Simulation summary

- orthorhombic IrRhO4 [Cmmm], +0.8% uniaxial strain along [001]: PBEsol lattice constant a 6.281 Å, lattice constant b 6.332 Å, lattice constant c 3.142 Å, density 9.543 g/cm³, mean distance to the nearest neighbour 1.945 Å, shortest distance from Rh to its first shell of neighbours 1.966 Å